Simulation summary

ordered GaSe₀.₅S₀.₅ (space group R3m), 2D sheet, 1 layer; MACE-MPA-0+D3(BJ) (machine-learned potential); formation energy -0.6 eV per atom
TiTa₃Mo₄ (space group Cmm2); r2SCAN; density of states within about 0.4 eV of the Fermi energy 0.833 states/eV per atom
D03 Fe₃Si(110) surface, 7.8 Å film; PBE; net magnetization 1.4 μ_B/atom
WMo₃S₃Se₅ (space group P3m1); PBEsol; computed widest band gap in the vicinity of the Fermi level 0.295 eV; computed occupied-unoccupied gap 0.295 eV
Mg2Zn5O7 (space group R3m), neutral O vacancy (site 6 of 7), 42-atom cell, from the pure elements; r2SCAN+D4; formation enthalpy 4.8 eV
zinc-blende HgSe (space group F-43m); r2SCAN (remark: doubtful); formation energy -0.2 eV per atom [experiment: formation enthalpy -43.3 kJ/mol, or -0.224 eV/atom]
Cd₆Se₅Te (space group P3m1), In_Cd defect (site 3 of 6), 1 in 18; r2SCAN (remark: doubtful: the moment doesn't fit the electron count, so bands are partly filled on this k-mesh); total spin moment per cell 0.556 μ_B; maximum spin magnetic moment on a single atom 0.105 μ_B
Al₂CS(11-20) surface (space group R3m), 8.5 Å film; LDA; surface formation energy 1.3 J m⁻²
Cs₂Y₂Hg₂SeS₅ (space group Amm2); WC (remark: doubtful: it includes the strain energy of another functional's geometry); ΔH_mix relative to CsYHgSe₃ (Cmcm) and CsYHgS₃ (Cmcm) 4.111 meV atom⁻¹
B27 TiSi(010) surface, 10.9 Å film; PBEsol; density of states within about 0.2 eV of the Fermi energy 0.554 states/eV per atom
Ga2AlN3 (space group P3m1), (11-20) surface, 6.4 Å film; r2SCAN+rVV10; CBM depth below vacuum 3.9 eV
BeZnS₂ (space group P-4m2); PBE; one-third of the trace of the high-frequency dielectric tensor 5.592; direction-averaged n(0) 2.365; signed birefringence (nε − nω) 0.027